{"formula": "Ag3K3Na2O12Sn4(101) slab", "sg": "C2/m", "xc": "r2SCAN", "surface energy σ [J m-2]": 0.65}
{"formula": "GeLa3N(100) slab", "sg": "Pm-3m", "xc": "r2SCAN", "surface energy σ [J m-2]": 0.75}